InFe₃ (space group #223), on the lattice of Fe3Cd by r²SCAN -> calculated energy gap 0.0 eV
IrSi (space group #14), -2.4% biaxial strain in the (001) plane by r2SCAN+SOC -> calculated energy gap 0.0 eV
ordered CaAl₁.₅Ga₂.₅ (space group #21) by HSE06 -> calculated energy gap 0.0 eV
HfScNO₂ (space group #24), +2% biaxial strain in the (001) plane by HSE06 -> calculated energy gap 3.5 eV
C₂H₆S₂ (space group #19), +1.5% shear strain between [100] and [010] by r2SCAN+D3(BJ)-ATM -> calculated energy gap 4.4 eV
GeO (space group #186) by r2SCAN+rVV10 -> calculated energy gap 1.5 eV
ordered Ga₀.₄Sc₀.₆N (space group #12), +3% biaxial strain in the (010) plane by MS1 -> calculated energy gap 1.6 eV
Li₂RbTlTeSe (space group #6), +3% biaxial strain in the (001) plane by HSE06 -> calculated energy gap 2.0 eV